Computed values

Q: What does PBE give for FeCo2Mn2 (space group I4/mmm)?
A: The D(E) averaged from about 0.2 eV below to about 0.2 eV above EF is 1.433 states/eV per atom, the spin polarization around the Fermi energy is 10.68 % and the highest spin magnetic moment among all atomic sites is 2.367 μB.